Calculated properties

[r2SCAN with a full core hole] amorphous InGaZnO₄, O atom (of a hydroxyl; neighbours Zn at 2.03 Å (which has 4 O), In at 2.19 Å (5 O), Zn at 2.42 Å (5 O); H at 0.977 Å; 0.98 Å from the defect) at interstitial H (charge +1; as a hydroxyl; nearest metals Ga at 2.3 Å, Zn at 2.5 Å, Zn at 2.5 Å, In at 2.6 Å and Zn at 2.7 Å), spectrum broadened by 1 eV, photon energies calibrated using the experimental ZnO peak (remark: such values missed their lab check; a learned potential made the glass): O K-edge XANES onset energy at σ = 0.25 Mb = 533.26 eV, centroid energy of the O K-edge absorption spectrum between 528 and 548 eV = 539.06 eV, 1st peak energy in O K-XANES (of 2 peaks) = 536.1 eV, O K-edge XAS peak position (peak 2 of 2) = 538.4 eV
[harmonic transition-state theory on rev-vdW-DF2] dissociation of adsorbed CCCHCHCHO into adsorbed CCCHCCHO and H on Cu(111) (remark: this method missed its lab check on barriers): log10 k_fwd (s⁻¹) at 200 °C = 2.7, log10 k_fwd (s⁻¹) at 300 °C = 4.4, log10 k_fwd (s⁻¹) at 400 °C = 5.6, common logarithm of the rate constant of the back reaction in s⁻¹ per site, at 300 °C and unit coverages = 7.1